Simulation summary

1. Si0.75Ge0.25 (001) 2x1, clean, fully strained to Si, in-plane strain −1.0%, reaction AsH3(g) → AsH2* + H* (dissociative adsorption; AsH2 goes to the Si atom and H to the Ge atom) at the two atoms of one dimer (bare Si and bare Ge), 2.36 nm² slab cell: r2SCAN+rVV10 (remark: this method missed its lab check on barriers; one random arrangement of the alloy) activation barrier relative to the adsorbed state 0.71 eV, transition-state energy relative to the separated reactants -0.30 eV, Ea,rev 1.72 eV
2. InH2(C2H4) + H⁺ + 2e⁻ channel in the electron ionization of gas-phase InH3(C2H4): PBE0-D3(BJ)//ωB97X-D3(BJ) (remark: not checked against measurements) thermochemical threshold at 0 K 16.41 eV
3. Zr(NMe2)4 adsorbed on 4H-SiC(0001), with one OH on each top Si atom, molecularly adsorbed at 1.02 per nm²: r2SCAN+rVV10 (remark: an idealized termination; at best metastable, as a reacted form is lower in r2SCAN+rVV10) net atoms-in-molecules (Bader) charge on the adsorbate 0.20 e, E_vac(after adsorption) − E_vac(before adsorption) -0.46 eV
4. decomposition SiClCH3* → SiCH3* + Cl* over Si-terminated IrSi(011), indexed with b < a < c: rev-vdW-DF2 (remark: not checked against measurements) ΔEr (each adsorbed species calculated separately) 0.02 eV
5. neutral Si–N hydrolysis of SiF3-NH2 (Si3N4 cluster model) in water, in neat water with 3 additional explicit waters, associative route: B3LYP-D4/C-PCM (remark: this method missed its lab check; ωB97M-V's Si-N barriers are far below those from measured etch rates) ΔG at 25 °C from the lower to the upper of the two points defining the ωB97M-V barrier 34.8 kJ mol⁻¹
6. gas-phase DEA reaction TaF4Cl + e⁻ → TaF3Cl + F⁻: PBE0-D3(BJ)//ωB97X-D3(BJ) (remark: not checked against measurements) thermochemical threshold at 0 K 2.55 eV
7. gaseous WSF⁺, cation of: fluorosulfidotungsten: ωB97M-V//ωB97X-D3(BJ) spin multiplicity of the ground state 3
8. a shorted capacitor of wurtzite Al0.75Y0.25N (0001) between Ta-ended TaN(111) electrodes, 8 cation planes thick, ordered alloy with zigzag chains of the rarer cation, rock-salt TaN strained to fit the film, abrupt single-domain model: r2SCAN+rVV10 (remark: not checked against measurements; the electrode is strained by up to 7.8%; an electrode reconstructed) polarization along the film normal for the mid-film geometry at zero electric field, with respect to the layered hexagonal structure 115.8 μC cm⁻², D at the film center 116.8 μC cm⁻², mid-film strain along the film normal, referenced to bulk with identical in-plane lattice constants 0.0 %
9. surface reaction CH2_ads → CH_ads + H_ads on single-crystal Co(0001): harmonic transition-state theory on r2SCAN+rVV10//rev-vdW-DF2 (remark: the same calculation in rev-vdW-DF2 missed its lab check on barriers) log10(kf/s⁻¹) at 200 °C 9.7, log10(kf/s⁻¹) at 300 °C 10.3, log10(kf/s⁻¹) at 400 °C 10.7, log10(k_rev/s⁻¹) at 300 °C, per site at unit coverages 8.0
10. an isolated pair of neutral Tc and Ag atoms, lowest electronic state found, spin-unrestricted: scalar-relativistic LDA (remark: unlike r2SCAN's) excess of α over β electrons at an interatomic distance of 1.5 Å 2
11. MoCl4(ads) → MoCl3(ads) + Cl(ads) on Mo(110) at a C2H5 precoverage of 3.6 nm⁻², simulation cell of 1.12 nm² in the surface plane: r2SCAN+rVV10//rev-vdW-DF2 (remark: the same calculation in rev-vdW-DF2 missed its lab check on clean surfaces' barriers; further bonds break past the saddle) transition-state energy relative to the gas-phase reactant -4.59 eV, TS energy shift, covered minus clean surface, gas-referenced 1.14 eV
12. single W atom on S-deficient freestanding monolayer 1H-NbS2, one S atom removed from the top surface, transition state for permeation through the layer: rev-vdW-DF2 deformation energy, E_def, of the 2D sheet 4.00 eV
13. In-Ta co-doped m-Hf0.5Zr0.5O2 (P21/c), 12.5 cat% In and 12.5 cat% Ta, σ = 0, single SQS configuration, Hf12Zr12In4Ta4O64: HSE06 (remark: not checked against measurements) mean electronic dielectric constant 4.43
14. iridium in Fm-3m, #225, substitutional hafnium impurity (HfIr): r²SCAN net Bader charge of hafnium 1.85 e, atomic magnetic moment of hafnium 0.0 μB, Ω_rel 4.7 Å³, minimum Hf-Ir distance 2.74 Å
15. near-interfacial V_O defect with one N atom added, a-SiO2 on a-InGaZnO4, 0.3 Å from interface 1 on the amorphous SiO2 side: r²SCAN (remark: one site in one model; not checked against measurements) N binding energy at fixed charge state q = 0 (free-atom reference, positive = bound) 5.06 eV
16. MoOCl4* + SiCl3* → MoOCl3* + SiCl4* on Mo3Si(110) (Si termination): rev-vdW-DF2 stretched Mo-Cl bond length in the TS geometry (bond breaking) 3.02 Å, length of the forming Cl-Si bond in the transition state 3.04 Å, magnitude of the TS imaginary frequency with the slab atoms held fixed 50 1/cm, transition-state net Bader charge of the adsorbate -2.79 e, zero-point energy correction to the forward activation energy -0.01 eV
17. β-Si3N4(0001) with 6.0 NH2 and 6.0 NH per nm², reaction N-SiCl3* + N2H4 → N-SiCl2(NHNH2)* + HCl (co-reactant's ligand exchange; following N-H* + SiCl4 → N-SiCl3* + HCl; the grafted Si is bonded to one NH of the surface), 1.50 nm² cell: rev-vdW-DF2//r2SCAN+rVV10 (remark: not checked against measurements; other bonds change too) overall reaction energy, from separated reactants to separated products 0.31 eV, reaction energy ΔE, separated reactants → adsorbed products (before desorption) -0.76 eV, desorption energy of the gas-phase product 1.07 eV
18. the aqueous cleavage of the Si-Si bond of SiH-Si across the dimer of a nine-atom cage cut from Si(100) and capped with H (a cluster model of silicon) by F⁻, 3 further explicit waters, etchant at 1 mol/L, associative path: ωB97M-V/SMD//B3LYP-D4 (remark: this method missed its lab check) ΔG of the product complex vs. separated reactants (25 °C) -26.6 kJ mol⁻¹
19. CH3I* → CH3* + I* on Al/Ir-terminated IrAl(110): rev-vdW-DF2 stretched C-I bond length in the TS geometry (bond breaking) 2.89 Å, magnitude of the TS imaginary frequency with the slab atoms held fixed 304 1/cm, transition-state net Bader charge of the adsorbate -0.15 e, zero-point energy correction to the forward activation energy -0.08 eV
20. germanium in Fd-3m, #227, phosphorus at a substitutional germanium site at the extrinsic stacking fault on the (111) plane, net charge 0, dopant plus its carrier, as at high doping levels: HSE06 on r2SCAN geometries (VASP) (remark: not checked against measurements; the cell has little or no gap) ΔE_seg (site adjacent to the fault plane, nearest position, negative = segregation favored) -0.011 eV, segregation energy at the lowest-energy site near the fault (negative = bound) -0.030 eV
21. monoclinic hafnium oxide, molybdenum at an interstitial site (Mo_i), charge +2, spin 1, about Ci symmetry, nucleus: Mo with 6 O at 2.05 to 2.37 Å and 2 Hf at 2.56 Å, part of the defect and with the most spin: HSE06 (remark: the ground state is unsure) Voronoi spin population of the atom 1.559 electrons, site-projected net spin of s character (PAW sphere) 0.008 electrons, site-projected net spin of p character (PAW sphere) -0.002 electrons, integrated d spin density inside the atomic PAW sphere 1.350 electrons, f-orbital spin population in the atom's PAW sphere 0.001 electrons
22. one nickel atom on an unsupported 1H-WS2 monolayer with two neighbouring columns of sulfur removed, initial adsorption site, periodic layer of 77 atoms per supercell: HSE06+rVV10 on r2SCAN+rVV10 geometries E_HOMO vs. vacuum level on the side with the atom -5.98 eV, E_LUMO − E_vac (atom side) -4.65 eV
23. SiHCl3 adsorbed on Ru(0001), with a quarter layer of O in hcp hollows (2×2), coverage 0.99 per nm², reacted: split into SiCl2 (on O and Ru), H (on Ru) and Cl (on Ru), 1 Si-H and 1 Si-Cl bonds opened: r2SCAN+rVV10 shortest adsorbate–surface Cl–Ru distance 2.47 Å, shortest adsorbate–surface Si–Ru distance 2.38 Å, shortest adsorbate–surface H–Ru distance 1.81 Å, shortest adsorbate–surface Si–O distance 1.61 Å
24. (100) silicon with a 2×1 dimer reconstruction and every dimer atom singly H-terminated, etch step (*O)2(*SiH)SiH + H(g) → (*O)(*SiH)SiH• + *OH (H• breaking the Si-O back bond, from the O side; O inserted in two of its back bonds), periodic slab with a lateral area of 1.18 nm²: r2SCAN+rVV10 (remark: not checked against measurements) E_rxn (product minus isolated reactants) -0.12 eV